Computed values

| formula | space group | case | method | remark | result |
|---|---|---|---|---|---|
| monoclinic In4GaN5 | C2/m | - | PET-OMat-S (machine-learned potential) | - | energy of formation 0.2 eV per atom |
| cubic Au3VSe4 | P-43m | biaxially strained by +0.75% in the (110) plane | DFT (PBEsol) | - | volume 26 Å³ per atom |
| monoclinic Ba2CaB2O6 | C2/m | - | SevenNet-0 (machine-learned potential) | - | energy of formation -2.9 eV per atom |
| NaK2Br3 | I4/mmm | - | BLYP+SOC | doubtful: it includes the strain energy of another functional's geometry | energy of formation -1.8 eV per atom |
| cubic ScB3N4 | P-43m | - | r2SCAN meta-GGA | - | volume 8 Å³ per atom |
| triclinic RbCdSbBr3Cl3 | P1 | uniaxial strain ε = -1.6% along [100] | r2SCAN meta-GGA | - | volume 35 Å³ per atom |
| Rh3Zn2In | P4/mmm | - | HSE06 hybrid DFT | - | theoretical band gap 0.0 eV |
| tetragonal CaScTaPt2 | I-4m2 | - | PET-MAD-S 1.6 (machine-learned potential) | - | shear modulus (Hill average) 39.89 GPa; Young's modulus (Hill average) 106.5 GPa; elastic constant C11 178.2 GPa; elastic constant C12 74.73 GPa; elastic constant C13 85.39 GPa; elastic constant C33 129.2 GPa |
| monoclinic MoP2 | C2/m | pressure: 3 GPa | SevenNet-l3i5 (machine-learned potential) | - | volume 15 Å³ per atom |
| tetragonal TaCuSi2 | P4/nmm | - | r2SCAN+SOC | - | density of states within about 0.2 eV of the Fermi level 0.164 states/eV per atom |
| tetragonal K2Li2SeTe | P4mm | uniaxial strain ε = +2.4% along [110] | DFT (PBEsol) | - | volume 27 Å³ per atom |
| tetragonal Ni5PdCu2 | I4/mmm | - | HSE06 hybrid DFT | doubtful; without LO-TO splitting | top optical phonon 274 cm⁻¹ |
| trigonal Sn6STe5 | P-3m1 | pressure: 1 GPa | PET-OMat-S (machine-learned potential) | - | volume 31 Å³ per atom |
| SrPb2SnTe4 | P2/m | - | r2SCAN meta-GGA | - | lowest optical phonon at the zone centre (negative if imaginary) -40.07 cm⁻¹ |
| tetragonal VZrCN | I4_1md | constrained to the VNbCN lattice | r2SCAN meta-GGA | - | density of states within about 0.2 eV of the Fermi level 0.531 states/eV per atom |
| Ge2STe | R3m | - | r2SCAN+rVV10 | - | lowest optical phonon at the zone centre (negative if imaginary) 65.23 cm⁻¹ |